At the r2SCAN level, CrRh$_2$Ir$_5$ (I4/mmm) shows a Cr 3d orbital occupancy per atom of 5.0, an E$_F$-referenced center of mass of the occupied Cr 3d partial DOS of -2.53 eV, a Rh 4d orbital occupancy per atom of 8.2, an E$_F$-referenced center of mass of the occupied Rh 4d partial DOS of -3.25 eV, an Ir 5d orbital occupancy per atom of 7.8 and an E$_F$-referenced center of mass of the occupied Ir 5d partial DOS of -3.76 eV.

According to r²SCAN+rVV10, C$_6$H$_{11}$O$_5$N (P1) has a formation energy relative to the convex hull of 180 meV per atom, an atomisation energy per atom of 4.51 eV per atom and a crystallographic density D$_x$ of 1.63 g/cm3.

At the r2SCAN level, CuAuGa (Ama2) shows a shortest Cu–Ga bond length of 2.65 angstrom and a shortest Au–Ga bond length of 2.67 angstrom.

At the r²SCAN+rVV10 shifted to the HSE06 gap level, Gd$_2$H$_2$Br$_3$Cl (P3m1) shows a refractive index at 589 nm (E ⊥ c) of 2.08 and a n$_c$(589 nm) of 1.99.

According to HSE06, Cu6NbWTe8 (P-4m2) has a largest absolute integrated magnetization in any W atomic sphere of 0.58 μ_B.

According to r2SCAN, TaCuAu2 (P4mm) has a DOS at E$_F$ with SOC of 0.60 per eV per atom.

According to HSE06, BaNiS$_2$ (Cmcm) has a theoretical E$_{gap}$ of 1.7 eV.

At the r2SCAN level, Mg$_2$SnS (R$\bar{3}$m) shows an average Bader volume of Mg of 6.4 Å^3, an average Bader volume of Sn of 40.8 Å^3 and an average Bader volume of S of 30.5 Å^3.

At the r²SCAN+rVV10 level, AgV$_4$Te$_8$ (R$\bar{3}$m) shows a heat of formation of -0.4 eV per atom.

At the r2SCAN level, the 99Ru Mössbauer spectrum of Sr2CuRuO6 (I4/m) shows a ruthenium isomer shift referenced to metallic ruthenium of 0.25 mm/s, a Ru quadrupole coupling constant of -0.38 mm/s, a principal EFG component V$_{zz}$ at the Ru site of -4.96 ×10²¹ V/m² and a Ru-site field-gradient asymmetry parameter of 0.00.

According to r2SCAN, the 121Sb Mössbauer spectrum of TaRuSb (F$\bar{4}$3m) has a Sb IS vs. InSb of 3.09 mm/s and a Sb quadrupole coupling constant of 0.00 mm/s.

According to r2SCAN, Nb$_4$SnB$_2$As (P$\bar{6}$m2) has a DOS(E$_F$) of 0.36 per eV per atom.

According to r2SCAN, Na$_3$In$_3$RuO$_8$ (R$\bar{3}$m) has a m$_e$* of 8.30 m0.

At the r²SCAN+rVV10 level, Sr$_2$I$_3$Br (C2/m) shows an electron density-of-states effective mass of 0.91 m0, an effective density of states at the conduction band edge at 300 K of 2.2e+19 cm⁻³, an energy of the next conduction band above the lowest one of 0.38 eV, an effective mass of a hole (m*$_h$) of 2.6 m0, a density-of-states mass m$_d$* for holes of 3.3 m0 and a valence band effective density of states N$_v$ at 300 K of 1.5e+20 cm⁻³.

According to r2SCAN, VCoRhZn (F$\bar{4}$3m) has an unscreened intraband plasma energy of 2.10 eV, an energy of the lowest plasmon mode of 15.38 eV, a solar energy absorption of an opaque layer of 40 %, a visible light transmittance of a 10 nm film of 10 % and an avg. Im ε$_{inter}$ for λ from 800 to 2500 nm of 37.

According to r²SCAN+U, Ag5Cu3HP4O16 (C2/c) has a magnetic polarization J of 0.034 T.